In the lab, unstrained Pt (Fm-3m) shows a band gap of 0 eV (a metal, no gap). At the DFT (PBE) level, Pt (space group Fm-3m) (+3.6% shear strain between [110] and [001]) shows a calculated band-gap energy of 0.00 eV.

According to PET-OMAD-S (machine-learned potential), LaPb3 (space group Pm-3m) (at 8 GPa) (remark: without LO-TO splitting) has a highest phonon wavenumber at q = 0 (without LO–TO splitting) of 138 cm^-1.